Simulation summary

Y$_2$Cu$_2$Ga (110) surface in Cmmm, #65, 3.9 Å film / optPBE-vdW / density of states within about 0.2 eV of the Fermi level: 1.031 states/eV per atom
AgCu$_7$ in P2/m, #10, Cd replacing Cu (site 5 of 5), 1 in 28 / BEEF-vdW (remark: doubtful: it includes the strain energy of another functional's geometry) / substitution energy: 0.24 eV
BSe, Al replacing B in a sheet, 1 in 32 / HSE03 / ionization energy: 6.00 eV
V$_2$AlN in P6$_3$/mmc, #194 / PET-OMat-S (machine-learned potential) / volume: 11.8 Å³/atom